Computed values

substitutional Sn on the Si site at the (112)[1-10] symmetric tilt grain boundary of C11b MoSi2 (solute coverage of 1.22 nm⁻²) was studied in r2SCAN (remark: not checked against measurements), where its segregation energy relative to the equivalent site in bulk MoSi2 (negative if bound), most stable site equals -0.81 eV. O-site vacancy in amorphous quaternary In–Ga–Zn–O, In:Ga:Zn = 2:1:2 (S7 (161-atom structural model)) was studied in r2SCAN + transition-state theory (remark: a learned potential made the glass; not checked against measurements), where its log10 of the defect diffusion coefficient in cm²/s for charge state +2 at 100 °C equals -19.4, its log10 of the defect diffusion coefficient in cm²/s for charge state +2 at 200 °C equals -15.4, its log10 of the defect diffusion coefficient in cm²/s for charge state +2 at 300 °C equals -12.9 and its log10 of the defect diffusion coefficient in cm²/s for charge state +2 at 400 °C equals -11.1. As on In's site in bixbyite In2O3 [Ia-3] (charge +2, on the In site with 6 O at 2.18 Å, atom: O with 1 As at 1.88 Å and 3 In at 2.25 to 2.35 Å, 1.9 Å from the defect) was studied in r2SCAN ΔSCF (remark: such values missed their lab check), where its binding-energy shift of the O 1s photoemission peak from its position in the defect-free material equals 1.25 eV, its O 1s initial-state CLS vs. defect-free bulk equals 1.27 eV and its final-state term of the O 1s CLS (referenced to the defect-free bulk) equals -0.02 eV. Within RPBE//rev-vdW-DF2, the decomposition of surface-bound CH3O to surface-bound CH3 and oxygen adatom on Ni(111) (remark: not checked against measurements) is found to have an energy of reaction with all species adsorbed separately of -0.12 eV. Within harmonic transition-state theory on RPBE//rev-vdW-DF2, the decomposition of surface-bound CH3CH2CHCH2 to surface-bound CH3CHCHCH2 and hydrogen adatom on Ir(211) is found to have a log10 of the forward rate constant in s⁻¹ at 200 °C of 11.6, a log10 of the forward rate constant in s⁻¹ at 300 °C of 11.8, a log10 of the forward rate constant in s⁻¹ at 400 °C of 11.9, a log10 k_b (s⁻¹ per site, unit coverages) at 300 °C of 4.1 and a log10 of the reactive uptake coefficient per gas-surface collision at T = 300 °C of 0.0. the reaction Mo((CH3)3CN)2(CH3NCH2)(N(CH3)2)* → Mo((CH3)3CN)2(N(CH3)2)* + CH3NCH2* on Mo(110) was studied in optB88-vdW//rev-vdW-DF2 (remark: this method puts whole depositions too far uphill), where its energy of reaction with all species adsorbed separately equals -0.80 eV. Within B3LYP-D4/C-PCM with no outer waters, the aqueous [Cd(HO2)3(H2O)2]⁻ ion (distorted trigonal bipyramidal, singlet, ligand bound by 3 O, protonated at O ×3; ligand, in any protonation state: peroxide) is found to have a largest harmonic vibrational wave number ν̃ of 3805 1/cm. Within CCSD(T)//PBE0-D3(BJ), the gas-phase reaction InCl2(NiPr2) → InCl2(NHiPr) + propene (remark: not checked against measurements) is found to have a ΔH‡_298K for a single step of 264.2 kJ/mol.